[RPA@PBEsol] NiCo₃ (No. 47) (remark: doubtful: it includes the strain energy of another functional's geometry): energy of formation = -0.03 eV per atom
[HSE06] LaNi₂Ge (No. 166) (remark: doubtful: the average over energy may be far from the value at the Fermi level itself, and can even change the other way): density of states within about 0.2 eV of the Fermi level = 0.490 states/eV per atom
[HSE06] Zr₃Se₄TeS (No. 8): calculated smallest direct gap = 1.619 eV
[HISS] chalcopyrite CdSnAs₂ (No. 122), -1.5% biaxial strain parallel to (100): calculated band gap = 0.67 eV [observed: unstrained CdSnAs2 (chalcopyrite, I-42d): band gap = 0.26 eV (0 K)]
[SCAN] LuSi (Cmcm): calculated band gap = 0.00 eV [observed: band gap = 0 eV (metallic, no gap)]
[r²SCAN] LuRhF₆ (No. 148) (remark: without LO-TO splitting): top optical phonon = 615 cm⁻¹
[HISS] IrCuAl₂ (No. 67): calculated band gap = 0.00 eV
[GW (G0W0@r2SCAN)] KRbMg₂Bi₂ (No. 99): calculated smallest direct gap = 1.250 eV
[EAM (force field)] Ti2WNi (Fm-3m), +0.5% uniaxial strain along [001] (remark: without LO-TO splitting): top optical phonon = 248 cm⁻¹
[r2SCAN-L] BaAg₂Ge₂ (No. 139): energy of formation = -0.35 eV per atom
[r²SCAN] Hf₃ZrV₄Ge₄ (No. 107): density = 9.396 g/cm³, mean distance to the nearest neighbour = 2.632 Å, lattice constant a = 5.219 Å, lattice constant c = 14.54 Å, mean distance from Hf to its 5 nearest neighbours = 2.756 Å, mean distance from Zr to its 5 nearest neighbours = 2.757 Å
[r²SCAN] Ta₄NiCo (No. 97), ε = +1.5% along [001], all other strain components zero (remark: without LO-TO splitting): top optical phonon = 318 cm⁻¹
[LDA+U] Mg6TiO8 (Fm-3m) (remark: without LO-TO splitting): top optical phonon = 669 cm⁻¹
[PBEsol] Cr₄Ru (No. 87), +1% biaxial strain parallel to (001): lowest optical phonon at the zone centre (negative if imaginary) = 149.9 cm⁻¹
[PBEsol] TiSnS₄ (No. 82): volume = 25.3 Å³ per atom
[revTPSS] Ta₂Cu (No. 139): density of states within about 0.2 eV of the Fermi level = 0.736 states/eV per atom, mean Fermi velocity = 4.833 10⁵ m/s
[HSE06] Zn3TeN4 (I-42m): lowest optical phonon at the zone centre (negative if imaginary) = 150.5 cm⁻¹
[PBEsol] YRuIrGa2 (I-4m2) (remark: without LO-TO splitting): top optical phonon = 277 cm⁻¹
[vdW-DF-cx] YScSn (No. 129): energy of formation = -0.73 eV per atom
[PBEsol] Ca₄AuZn (No. 123): elastic constant C33 = 43.96 GPa, elastic constant C44 = 17.57 GPa, Drude plasma energy (mean over directions) = 4.281 eV, Drude plasma energy (in the basal plane) = 4.256 eV, Drude plasma energy (along c) = 4.329 eV, resistivity times mean free path, ρλ (mean over directions) = 14.68 10⁻¹⁶ Ω m²
[PET-OMAD-S (machine-learned potential)] Cd₄HgS₅ (No. 82): lowest optical phonon at the zone centre (negative if imaginary) = 42.15 cm⁻¹, mean lattice thermal conductivity at 300 K = 3.241 W/(m K), lattice thermal conductivity across the c axis at 300 K = 3.243 W/(m K), lattice thermal conductivity along the c axis at 300 K = 3.237 W/(m K), mean lattice thermal conductivity at 300 K with a single isotope of each element = 3.279 W/(m K)
[vdW-DF3-opt2] ScHfAu₂ (No. 225): energy of formation = -0.63 eV per atom
[r2SCAN+D3(BJ)] AgAuBr2Cl2 (P-1), -4.5% biaxial strain in the (001) plane: lowest optical phonon at the zone centre (negative if imaginary) = 26.43 cm⁻¹
[rVV10] GaBrI₂ (No. 8) (remark: without LO-TO splitting): top optical phonon = 273 cm⁻¹
[r2SCAN+D3(BJ)] Hf₂SnSTe₃Se₂ (No. 1): volume = 29.5 Å³ per atom
[PET-MAD-S 1.6 (machine-learned potential)] V₃Pd₂ (No. 139): volume = 13.9 Å³ per atom
[PET-OMat-S (machine-learned potential)] CdZn₃SeTe₃ (No. 25): energy of formation = -0.51 eV per atom
[PET-OMAD-S (machine-learned potential)] La₆Al₂CO (No. 225): elastic Debye temperature = 240.8 K
[rVV10] Sn2NbTe6 (C2/m): calculated band gap = 0.00 eV
[r²SCAN] TaRuP (No. 216): energy of formation = -0.62 eV per atom
[HSE06] K2PCl5 (I4mm): calculated smallest direct gap = 4.146 eV
[PET-OMat-S+D3(BJ) (machine-learned potential)] Zn5S2Te3 (Imm2): energy of formation = -0.54 eV per atom